Calculated properties

With r2SCAN+rVV10, we obtain for the reaction GeH2(g) + Cl* → GeH2Cl* (insertion in a surface bond) at a surface Ge atom on Cl-covered Ge(001)-2×1 (2.56 nm² cell) (remark: not checked against measurements; a barrierless path may exist; a lower path may exist) a barrier height referenced to the adsorbed state of 0.02 eV, a transition state energy with respect to the isolated reactants of -0.71 eV, a reverse barrier of 1.67 eV and an overall kinetic barrier (largest cumulative energy climb between any state and a later one) of 0.02 eV. Calculations on the etch step (*Si)2SiF2 + H2O(g) → (*Si)SiF2(OH) + *SiH (H2O breaking the Si-Si back bond; once the site has reacted with 1 F2) on F/Si(111) at a coverage of one F on every top-layer Si atom (1.15 nm² cell) with rev-vdW-DF2//r2SCAN+rVV10 (remark: r2SCAN+rVV10 missed its lab check on barriers; a higher saddle may lie on the way; an adsorbed atom starts beneath the surface; the saddle covers only a later part of the step) yield an E_act (adsorbed reactants → TS) of 0.87 eV, a barrier height relative to the separated reactants of 0.55 eV and an E_a,overall (largest value of later-state energy minus earlier-state energy) of 0.87 eV. Calculations on the reaction SiH2Cl2(g) + H* → SiH2Cl* + HCl(g) (exchange with a surface group; the two bonds swap partners) at a surface Si atom on 4H-SiC(0001) covered with H (0.98 nm² cell) with rev-vdW-DF2//r2SCAN+rVV10 (remark: not checked against measurements) yield a barrier height referenced to the adsorbed state of 2.87 eV, a transition state energy with respect to the isolated reactants of 2.67 eV, a reverse barrier from the adsorbed products of 1.84 eV and an overall barrier height, largest energy difference between any state and a later, higher one, counting desorption of 2.87 eV. With optB88-vdW//r2SCAN+rVV10, we obtain for the reaction N-H* + Ru(EtCp)(dmpd) → N-Ru(EtCp)* + Hdmpd (Ru(EtCp)(dmpd) = (2,4-dimethylpentadienyl)(ethylcyclopentadienyl)ruthenium) on amorphous Si3N4 film surface with NH2 and NH site densities of 4.3 and 4.3 nm⁻², respectively (1.16 nm² cell) (remark: r2SCAN+rVV10 missed its lab check on barriers; crowded by its periodic images; its edge-sharing tetrahedra may be unusually reactive; one patch of a glass that a learned potential made; the saddle may be that of another motion; the slab has a lower form) a surface reaction barrier starting from the adsorbed state of 1.18 eV and a TS energy relative to separated reactants of 0.06 eV. With RPBE//r2SCAN+rVV10, we obtain for the ligand transfer F* + Hhfac → hfac* + HF, which hands hfac to a top Hf atom (originally bonded to 6 F) on HfF4(100) surface (1.52 nm² cell) (remark: r2SCAN+rVV10 missed its lab check on barriers) an E(TS) − E(adsorbed state) of 0.61 eV, a TS energy relative to separated reactants of 0.93 eV, a reverse barrier from the adsorbed products of 0.27 eV and a maximum energy climb along the path through desorption, from any state to a later one of 0.93 eV. With r2SCAN+rVV10, we obtain for the reaction Si-O + NH3 → Si-NH2 + H-O of one molecule with one Si-O bond in PSG with a 1:8 P:Si atomic ratio (modeled as Si32P4O74) (at the bond with the lowest transition state found) (remark: barely checked against measurements; the glass is a bond-switching model; probably about 0.2 eV too low, to judge by coupled cluster on molecules; a higher saddle may lie on the way) an E_TS − E(lowest state of the molecule beside the bond) of 1.08 eV. Calculations on the reaction SiPh(OMe)3 → SiPh(OMe)2* + OMe* (SiPh(OMe)3 = trimethoxy(phenyl)silane) on amorphous HfO2 surface with an OH density of 6.7 nm⁻² (1.19 nm² cell) with optB88-vdW//r2SCAN+rVV10 (remark: r2SCAN+rVV10 missed its lab check on barriers; a lower path may exist; a proton moves first, over the path's highest saddle; includes a surface proton's move; one patch of a glass that a learned potential made; other bonds change too) yield a surface reaction barrier starting from the adsorbed state of 0.03 eV. Calculations on the reaction SiH4(g) → SiH3* + H* (dissociative adsorption) at the two atoms of one dimer (bare Si and bare Si) on clean Si(001)-(2×1) with one Sn substituted at the closest like top-layer site that is not bonded to the reaction site (2.36 nm² cell) with r2SCAN+rVV10 (remark: this method missed its lab check on barriers) yield a barrier height referenced to the adsorbed state of 0.24 eV, a transition state energy with respect to the isolated reactants of -0.13 eV, a reverse barrier of 2.08 eV and an overall kinetic barrier (largest cumulative energy climb between any state and a later one) of 0.24 eV.